r2SCAN meta-GGA gives SrAs2Sc2O7 in R32 a lowest optical phonon at the zone centre (negative if imaginary) of 43.49 cm⁻¹, a mean electronic relative permittivity of 3.108, a long-wavelength refractive index (mean over directions) of 1.763 and a birefringence (extraordinary less ordinary index) of -0.083.